Calculated properties

At the TASK on r2SCAN geometries level, GaSb (F-43m) with Ca on 3.12% of the Ga sites (5.5×10²⁰ cm⁻³) (periodic array of neutral dopants, at the undoped r2SCAN+rVV10 lattice, site symmetry 3m, no spin-orbit coupling) (remark: not checked against measurements; another form is close in energy, and other methods may prefer it) shows a doped-to-undoped band velocity ratio at the Fermi surface, corrected for supercell band folding of 0.90, a spectral weight of the band crossing EF after unfolding of 77 %, a fraction of the band's weight on calcium at the Fermi surface of 0.9 % and a contribution of the replaced host atom to the band at the Fermi surface before doping of 0.7 %. At the TASK on r2SCAN geometries level, bulk GaN (P63mc) in which lead occupies 2.78% of the gallium positions (impurity density 1.2×10²¹ cm⁻³) (neutral dopants in a periodic supercell, undoped r2SCAN lattice parameters, without SOC) (remark: not checked against measurements) shows a CB velocity ratio (doped/undoped, corrected for zone folding, at the EF expected for 1 e⁻ per dopant) of 0.94, a spectral weight of the unfolded conduction band at the hypothetical EF for n = N_dopant of 81 %, a proportion of conduction-band wavefunction weight on Pb sites at EF assuming one electron per dopant of 3.0 % and a fraction of the conduction band on the replaced host atom prior to doping, at the filling level for one electron per dopant of 1.0 %. At the TASK on r2SCAN geometries level, AlP (F-43m) with 6.25% of the Al atoms replaced by Mg (1.5×10²¹ cm⁻³) (neutral dopants in a periodic supercell, undoped r2SCAN lattice parameters, without SOC) (remark: not checked against measurements) shows a doped-to-undoped band velocity ratio at the Fermi surface, corrected for supercell band folding of 0.90, a spectral weight of the band crossing EF after unfolding of 72 %, a fraction of the band's weight on magnesium at the Fermi surface of 1.5 % and a contribution of the replaced host atom to the band at the Fermi surface before doping of 1.0 %. At the HSE06 on r2SCAN geometries level, As-doped In2O3 (Ia-3, 9.5×10²⁰ cm⁻³, 3.12% of In sites substituted) (charge-neutral periodic doping, site bonded to 6 oxygen atoms, cell fixed to the undoped r2SCAN lattice, dopant site symmetry 1, no spin-orbit interaction) (remark: not checked against measurements; another form is close in energy, and other methods may prefer it) shows a CB velocity ratio (doped/undoped, corrected for zone folding, at the EF expected for 1 e⁻ per dopant) of 0.94, a spectral weight of the unfolded conduction band at the hypothetical EF for n = N_dopant of 88 %, a proportion of conduction-band wavefunction weight on As sites at EF assuming one electron per dopant of 1.6 % and a fraction of the conduction band on the replaced host atom prior to doping, at the filling level for one electron per dopant of 1.6 %. According to LAK on r2SCAN geometries, the 3C polytype of SiC (F-43m) with beryllium substituting for 3.12% of the silicon at a dopant density of 1.5×10²¹ cm⁻³ (periodic doping, neutral charge state, lattice vectors held at pristine r2SCAN values, 3m symmetry at the dopant, SOC off) (remark: not checked against measurements; another form is close in energy, and other methods may prefer it; the band is ill-defined at some k-points) has a doped-to-undoped band velocity ratio at the Fermi surface, corrected for supercell band folding of 0.95, a spectral weight of the band crossing EF after unfolding of 79 %, a fraction of the band's weight on beryllium at the Fermi surface of 4.8 % and a contribution of the replaced host atom to the band at the Fermi surface before doping of 0.9 %. According to TASK on r2SCAN geometries, BAs (F-43m) with Si on 3.12% of the B sites (1.1×10²¹ cm⁻³) (periodic array of neutral dopants, at the undoped r2SCAN lattice, no spin-orbit coupling) (remark: not checked against measurements) has a doped-to-undoped band velocity ratio at the Fermi surface, corrected for supercell band folding of 0.98, a spectral weight of the band crossing EF after unfolding of 96 %, a fraction of the band's weight on silicon at the Fermi surface of 4.6 % and a contribution of the replaced host atom to the band at the Fermi surface before doping of 1.4 %. According to TASK on r2SCAN geometries, BAs (F-43m) with 3.12% of the As atoms replaced by Si (1.1×10²¹ cm⁻³) (neutral dopants in a periodic supercell, undoped r2SCAN lattice parameters, without SOC) (remark: not checked against measurements) has a doped-to-undoped band velocity ratio at the Fermi surface, corrected for supercell band folding of 0.98, a spectral weight of the band crossing EF after unfolding of 97 %, a fraction of the band's weight on silicon at the Fermi surface of 3.1 % and a contribution of the replaced host atom to the band at the Fermi surface before doping of 1.8 %. According to r2SCAN, cubic SrTiO3 (Pm-3m) with Y on 6.25% of the Sr sites (1.0×10²¹ cm⁻³) (periodic array of neutral dopants, at the undoped r2SCAN lattice, no spin-orbit coupling) (remark: not checked against measurements; forms that distort the whole host were lower) has a doped-to-undoped band velocity ratio at the Fermi surface, corrected for supercell band folding of 0.98, a spectral weight of the band crossing EF after unfolding of 99 %, a fraction of the band's weight on yttrium at the Fermi surface of 0.3 % and a contribution of the replaced host atom to the band at the Fermi surface before doping of 0.1 %. At the TASK on r2SCAN geometries level, GaSb (F-43m) with C on 6.25% of the Sb sites (1.1×10²¹ cm⁻³) (periodic array of neutral dopants, at the undoped r2SCAN+rVV10 lattice, no spin-orbit coupling) (remark: not checked against measurements) shows a doped-to-undoped band velocity ratio at the Fermi surface, corrected for supercell band folding of 0.94, a spectral weight of the band crossing EF after unfolding of 86 %, a fraction of the band's weight on carbon at the Fermi surface of 1.2 % and a contribution of the replaced host atom to the band at the Fermi surface before doping of 4.8 %. According to r2SCAN, AlAs (F-43m) with Se replacing 1.56% of the As atoms (3.4×10²⁰ cm⁻³) (neutral dopants in a periodic supercell, undoped r2SCAN lattice parameters, without SOC) (remark: not checked against measurements) has a doped-to-undoped band velocity ratio at the Fermi surface, corrected for supercell band folding of 1, a spectral weight of the band crossing EF after unfolding of 96 %, a fraction of the band's weight on selenium at the Fermi surface of 2.0 % and a contribution of the replaced host atom to the band at the Fermi surface before doping of 0.7 %. According to HSE06 on r2SCAN geometries, C2/m β-Ga2O3 with 8.33% Ta-for-Ga substitution (3.2×10²¹ dopants per cm³) (ordered array of neutral impurities, 6 nearest-neighbor O, pure host's r2SCAN lattice, local symmetry Cs, spin-orbit coupling neglected) (remark: not checked against measurements; dopant states pin the Fermi level, so the carrier count is an estimate) has a band velocity relative to the undoped band's (corrected for the array's band folding, conduction band, at the level that 0.5 electrons per dopant would reach) of 0.99, a spectral weight kept by the unfolded band (conduction band, at the level that 0.5 electrons per dopant would reach) of 90 %, a share of the band on Ta (conduction band, at the level that 0.5 electrons per dopant would reach) of 4.9 % and a share of the band on the replaced atom before doping (conduction band, at the level that 0.5 electrons per dopant would reach) of 4.2 %. According to LAK on r2SCAN geometries, GaP (F-43m) with 6.25% of the P atoms replaced by Se (1.5×10²¹ cm⁻³) (neutral dopants in a periodic supercell, undoped r2SCAN lattice parameters, without SOC) (remark: not checked against measurements) has a doped-to-undoped band velocity ratio at the Fermi surface, corrected for supercell band folding of 1, a spectral weight of the band crossing EF after unfolding of 91 %, a fraction of the band's weight on selenium at the Fermi surface of 4.3 % and a contribution of the replaced host atom to the band at the Fermi surface before doping of 2.5 %. At the LAK on r2SCAN geometries level, AlAs (F-43m) with Si on 6.25% of the As sites (1.4×10²¹ cm⁻³) (periodic array of neutral dopants, at the undoped r2SCAN lattice, no spin-orbit coupling) (remark: not checked against measurements; the mass is rough, as the band is strongly mixed) shows a doped-to-undoped band velocity ratio at the Fermi surface, corrected for supercell band folding of 1.02. According to r2SCAN, BP (F-43m) with 6.25% of the P atoms replaced by Si (2.7×10²¹ cm⁻³) (neutral dopants in a periodic supercell, undoped r2SCAN lattice parameters, without SOC) (remark: not checked against measurements) has a doped-to-undoped band velocity ratio at the Fermi surface, corrected for supercell band folding of 0.97, a spectral weight of the band crossing EF after unfolding of 82 %, a fraction of the band's weight on silicon at the Fermi surface of 7.3 % and a contribution of the replaced host atom to the band at the Fermi surface before doping of 3.6 %. At the TASK on r2SCAN geometries level, β-Ga2O3 (C2/m) with Pb on 1.67% of the Ga sites (6.3×10²⁰ cm⁻³) (periodic array of neutral dopants, site beside 6 O, at the undoped r2SCAN lattice, site symmetry m, no spin-orbit coupling) (remark: not checked against measurements; another form is close in energy, and other methods may prefer it) shows a CB velocity ratio (doped/undoped, corrected for zone folding, at the EF expected for 1 e⁻ per dopant) of 0.96, a spectral weight of the unfolded conduction band at the hypothetical EF for n = N_dopant of 89 %, a proportion of conduction-band wavefunction weight on Pb sites at EF assuming one electron per dopant of 1.7 % and a fraction of the conduction band on the replaced host atom prior to doping, at the filling level for one electron per dopant of 0.9 %. According to LAK on r2SCAN geometries, InGaZnO4 (space group R3m) with 6.25% Ta substitution on the Zn sublattice (7.7×10²⁰ cm⁻³) (non-SOC calculation, crystal with distinct Ga and Zn layers, ordered array of charge-neutral dopants, local symmetry Cs, undoped lattice constants from r2SCAN) (remark: not checked against measurements) has a doped-to-undoped band velocity ratio at the Fermi surface, corrected for supercell band folding of 0.97, a spectral weight of the band crossing EF after unfolding of 94 %, a fraction of the band's weight on tantalum at the Fermi surface of 1.9 % and a contribution of the replaced host atom to the band at the Fermi surface before doping of 0.5 %.